Computed values

1. I1 O1 Y1 in C2/m: r2SCAN+D4 enthalpy of formation -3.02 eV/atom
2. scheelite-type CaWO4: r2SCAN enthalpy of formation -2.88 eV/atom [experiment: formation enthalpy -2.8419 eV/atom (scheelite, 298.15 K)]
3. Na1 P1 Zn1 in P4/nmm: r2SCAN enthalpy of formation -0.53 eV/atom
4. Hf2InC MAX phase: r2SCAN enthalpy of formation -0.82 eV/atom
5. Na1 Sb1 Se2 in R-3m: r2SCAN+rVV10 enthalpy of formation -0.73 eV/atom
6. Ag1 In1 Mg2 S4 in Cm: r2SCAN enthalpy of formation -1.09 eV/atom
7. Ag1 Cl6 Cs2 Y1 in Fm-3m: r2SCAN+rVV10 enthalpy of formation -2.23 eV/atom
8. Ba1 Li1 Sb1 in P63/mmc: r2SCAN enthalpy of formation -1.15 eV/atom
9. Cd1 K4 P2 in R-3m: r2SCAN+rVV10 enthalpy of formation -0.46 eV/atom
10. Br6 Cs2 Li1 Y1 in Fm-3m: r2SCAN+rVV10 enthalpy of formation -2.10 eV/atom
11. Na2SiO3 in Cmc21: HSE06 enthalpy of formation -2.43 eV/atom [experiment: formation enthalpy -363 kcal/mol (298 K)]
12. Fe1 Ge1 Nb4 in P4/mcc: r2SCAN enthalpy of formation -0.17 eV/atom
13. antiperovskite La3InN in Pm-3m: r2SCAN enthalpy of formation -1.04 eV/atom
14. Ag1 Se2 Y1 in R3m: r2SCAN enthalpy of formation -1.40 eV/atom
15. H2 W1 in Fm-3m: r2SCAN enthalpy of formation 0.35 eV/atom
16. half-Heusler YNiSb: r2SCAN+rVV10 enthalpy of formation -1.00 eV/atom
17. Ca1 Pt1 Si1 in P21/c: r2SCAN enthalpy of formation -1.05 eV/atom